First-principles data

- adsorbed Sn monomer on ML 1T-PtSe2: transition-state theory on r2SCAN+rVV10 (remark: this method missed its lab check on barriers; relaxed in another spin state, of nearly the same energy; may depend on the cell and k-mesh) jump rate per path along the easiest diffusion direction at 25 °C 6e+10 s⁻¹